Formula  Symmetry  System  Functional  Remark  Result
Al(CH3)3* → Al(CH3)2* + CH3* step on a mixed Al/Ni-terminated NiAl(110) slab carrying 1.2 co-adsorbed iPr-amd per nm²  -  1.64 nm² cell, iPr-amd: N,N'-diisopropylacetamidinate  r2SCAN+rVV10//rev-vdW-DF2  this method puts whole depositions too far uphill  reaction energy for separately adsorbed reactants and products -0.37 eV
Ni at the coincidence interface of Mo(110) with Ti(0001)  -  one solute atom per 1.05 nm², matched at 15:14 surface cells, rotated by 0.4°, Ti strained by 1.4% and -0.6%  RPBE  the same calculation in r2SCAN missed its lab check; an idealized interface, with no sites tried inside the Ti; the partner has distorted; may depend strongly on the coverage; the host has moments that may be an artifact  ΔW_sep per solute atom (Rice-Wang), solute on the Ti fracture surface, negative for embrittlement 0.67 eV
cubic Y2O3  -  N–Ge defect pair (NO–GeY), charge +1, spin 1/2, on the Y site with 6 O at a mean 2.28 Å, about C1 symmetry, nucleus: Ge with 3 O at 1.82 to 1.83 Å and 1 N at 1.86 Å, part of the defect, 1.86 Å from the atom with the most spin  r2SCAN on HSE06 geometries  -  ⁷³Ge quadrupolar coupling constant 35.5 MHz; Voronoi spin population of the atom -0.011 electrons
Rh in place of one Al atom 5.3 Å below the Al-terminated Al3Ta(110) surface  -  -  RPBE on rescaled rev-vdW-DF2 geometries  the same calculation in rev-vdW-DF2 missed its lab check on pure metals  formation energy of substitutional Rh on the Al site (referenced to the elemental solids) -0.25 eV
amorphous In-Ga oxide (In:Ga = 1:5)  -  O atom (bonded to 3 Ga; 3.79 Å from the defect) at interstitial H (charge +1; as a hydroxyl; nearest metals Ga at 2.4 Å, Ga at 2.5 Å, Ga at 2.6 Å, Ga at 2.8 Å and Ga at 3.1 Å)  r2SCAN  not checked against measurements; a learned potential made the glass; includes a lasting rearrangement of the glass; without the cell's charged background, about 0.2 eV higher per unit of positive charge; with the core hole its sign may differ  initial-state chemical shift of the O 1s binding energy from its mean in the defect-free film 0.16 eV; O 1s binding energy shift in the initial-state approximation, relative to the same atom without the defect -0.02 eV
amorphous SiO2 capacitor with TiN(001) electrodes and 1.7 excess O atoms per nm²  -  O atom (bonded to 2 Si at 1.57 to 1.59 Å with an angle of 154°; 2.5 Å from the defect's centre; 3.4 Å into the amorphous SiO2 from the electrode's outer plane) at interstitial O (1.8 Å into the amorphous SiO2 from the electrode's outer plane) in a stack  LAK ΔSCF on r2SCAN geometries  atoms' shifts narrowly missed their lab check; one small model of the interface; the oxide's binding energies are probably too high  O 1s BE (vs. EF, calibrated to one measured line) 532.50 eV
a-InZnO (In:Zn = 1:5)  -  Zn atom (bonded to 4 O at 1.91 to 2.04 Å) (the lower in coupling of 2 such), quenched sample no. 3, free of defects  HSE06 on r2SCAN geometries  such values missed their lab check; a learned potential made the glass  zinc-67 quadrupolar coupling C_Q 22.0 MHz
Si(001)–HfO2 interface  -  O atom (bonded to 1 Si at 1.64 Å and 2 Hf at 2.26 to 2.39 Å; 3.0 Å from the defect's centre; 1.4 Å into the amorphous HfO2 from the interface) at an O vacancy with added F (charge +1; 0.5 Å into the amorphous HfO2 from the interface) in a stack  HSE06 ΔSCF  atoms' shifts narrowly missed their lab check; one small model of the interface  oxygen 1s binding energy minus its average over the interior of the amorphous HfO2 lacking the defect 0.64 eV
clean tantalum (110) surface  -  ordered monolayer of the thiol C12H10S (R-SH → RS* + ½ H2, R = biphenyl-4-yl), coverage 5.21 molecules nm⁻², 2 per surface cell  rev-vdW-DF2  -  average number of bonds between adsorbate and surface, Nb 3.5 per molecule; average distance from the adsorbate's S to the surface Ta atoms it is bonded to 2.54 Å
Cu  Fm-3m  gallium as a solute on the (111) face, close-packed A step (square microfacet), unreconstructed vicinal (557) surface, terrace width 12.4 Å, one Ga per 7.6 Å of step length  r2SCAN+rVV10 on rescaled PBEsol geometries  this method missed its lab check; sensitive to the k-mesh; the binding is too near zero to tell its sign  step binding energy (most stable step site vs. most stable terrace site, positive if the step is favored) 0.04 eV; change in step line energy upon Ga segregation from the terrace to the step edge -5 meV/Å; log₁₀ of the step/terrace Boltzmann population ratio per site at 25 °C (lowest-energy site of each, dilute limit) 0.6; log₁₀ of the step/terrace Boltzmann population ratio per site at 200 °C (lowest-energy site of each, dilute limit) 0.4; log₁₀ of the step/terrace Boltzmann population ratio per site at 400 °C (lowest-energy site of each, dilute limit) 0.3
amorphous phase of In-Ga-Zn-O with 1:3:2 cation stoichiometry  -  Zn atom (bonded to 4 O at 1.93 to 2.03 Å), quenched sample no. 8, free of defects  HSE06 on r2SCAN geometries  such values missed their lab check; a learned potential made the glass  zinc-67 quadrupolar coupling C_Q 14.5 MHz
monoclinic ZrO2  P21/c  Co on Zr's site, charge -2, spin 3/2, about C1 symmetry, nucleus: Co with 6 O at 2.06 to 2.32 Å, part of the defect and with the most spin  PBEsol on HSE06 geometries  not checked against measurements  e²Qq/h (⁵⁹Co) 72.0 MHz
chemisorbed I atom on cyclopentadienyl-modified Ir(111) (1.9 ligands/nm²)  -  1.61 nm² surface supercell  rev-vdW-DF2  the layer has a lower arrangement that the search missed  q_Bader(ads) -0.03 e; adsorption-induced work function change -0.07 eV; highest harmonic vibrational frequency of the adsorbate 115 cm-1
the reaction Ti(NH)I3* → TiNI3* + H* on N/Ti-terminated TiN(100)  -  -  harmonic transition-state theory on rev-vdW-DF2  this method missed its lab check on barriers  300 °C forward rate constant, log10(k/s⁻¹) 0.0
rutile GeO2  -  Al–Al defect pair (AlGe–AlGe), charge -1, spin 1/2, about Cs symmetry, nucleus: Al with 6 O at 1.84 to 2.01 Å, part of the defect, 2.01 Å from the atom with the most spin  DD-PBE0 on HSE06 geometries  the isotropic part lacks core polarization  a_iso(²⁷Al) -12.8 MHz; ²⁷Al dipolar hyperfine coupling b (A∥ = a_iso + 2b) 0.96 MHz
SiH4 adsorbed on Si-terminated NbSi2(10-12) precovered with 16.3 F per nm²  -  1.53 nm² cell  RPBE//rev-vdW-DF2  the same calculation in rev-vdW-DF2 missed its lab check on clean surfaces; the surface itself rearranges; it may split as it lands; an adsorbed state may be short-lived; the layer has a lower arrangement that the search missed; may include a further rebuilding of the surface; it binds differently on the clean surface  ΔE_ads relative to the clean surface (positive = weaker adsorption) 0.35 eV
MgO  Fm-3m  Rh substitutional on Mg (RhMg), charge -1, spin 1, about Oh symmetry, nucleus: Rh with 6 O at 2.28 Å, part of the defect and with the most spin  PBEsol on HSE06 geometries  -  Voronoi spin population of the atom 1.540 electrons
dissociation of adsorbed N2H4 into 2 adsorbed NH2 on Rh(111) at a F precoverage of 11.9 nm⁻²  -  1.01 nm² surface supercell  RPBE//rev-vdW-DF2  -  reaction barrier measured from the adsorbed reactant 2.30 eV; ΔEa,app (covered − clean), with gas-phase reference states 0.67 eV
polar orthorhombic Hf0.75Zr0.25O2 (space group 29) with cation-site Gd at 12.5% and compensating O vacancies on 3.12% of the O sublattice  -  no applied stress, random alloy modelled by one Hf21Zr7Gd4O62 SQS, single-domain, axis convention: 1 the longest axis, 3 parallel to P on the fluorite-referenced branch  PBEsol  not checked against measurements  second-order elastic constant C11 322 GPa; second-order elastic constant C22 363 GPa; second-order elastic constant C33 366 GPa; second-order elastic constant C23 129 GPa; second-order elastic constant C13 114 GPa; second-order elastic constant C12 141 GPa
AlSb (F-43m) with 6.25% of the Sb atoms replaced by Se (1.1×10²¹ cm⁻³)  -  neutral dopant repeated periodically, cell clamped at the dopant-free r2SCAN+rVV10 lattice, SO coupling ignored  TASK on r2SCAN geometries  not checked against measurements; the mass is rough, as the band is strongly mixed  zone-folding-corrected Fermi velocity ratio vF(doped)/vF(undoped band) 0.93
monoclinic HfO2  P21/c  Sc on Hf's site next to Y on Hf's site, charge -1, spin 1/2, about C1 symmetry, nucleus: O with 1 Sc at 2.15 Å and 2 Hf at 2.17 to 2.22 Å, with the most spin  r2SCAN on HSE06 geometries  this charge is never the stable one; in a test radical the isotropic part was over 25% off the all-electron value  a_iso(¹⁷O) -78.9 MHz; anisotropic ¹⁷O hyperfine coupling constant b (A∥ = a + 2b) -101 MHz
single titanium adatom at a close-packed step of Nb(110)  -  -  PBEsol  functionals disagree on its spin  dNN(Nb) at the step foot 2.54 Å; net Bader charge at the bottom of the step 0.44 e; Hirshfeld spin moment, absolute value, at the step's foot 0.00 μB
[Ca(C6H5O2)(H2O)5]+ in aqueous media  -  pentagonal bipyramidal, singlet, ligand bound by 1 phenolic O and 1 phenolic OH, protonated at coordinated phenolic O; ligand, in any protonation state: catecholate  ωB97M-V/SMD//B3LYP-D4 with 12 explicit outer waters  -  summed IAO partial charge of the outer waters 0.29 e
zinc blende ZnSe  -  In substitutional on Zn (InZn), most favourable atomic arrangement for each defect charge  HSE06  not checked against measurements  isotropic elastic dipole in charge state +1 with the Fermi level at the VBM (positive for lattice expansion) 5.5 eV